Calculated properties

- Sc$_3$HfAl$_2$Rh$_6$ (space group #71): BLYP (remark: doubtful: it includes the strain energy of another functional's geometry) excess enthalpy over a mechanical mixture of Fm$\bar{3}$m ScHfRh$_2$ and Fm$\bar{3}$m ScAlRh$_2$ 10.02 meV atom⁻¹